Computed values

| compound | space group | functional | mean Bader charge (Rb) [e] | mean Bader charge (O) [e] | mean Bader charge (H) [e] | mean Bader charge (Se) [e] |
|---|---|---|---|---|---|---|
| RbSeH·H2O | Cmc21 | r2SCAN+rVV10 | 0.86 | -1.28 | 0.33 | -0.57 |